RPBE gives Se impurity at the Σ9 (114)[1-10] symmetric tilt grain boundary in body-centered cubic Mo (one solute atom per 0.84 nm²) (remark: the same calculation in r2SCAN missed its lab check) a segregation energy at the most stable site, relative to a substitutional site in bulk Mo (negative = favorable segregation) of -1.59 eV.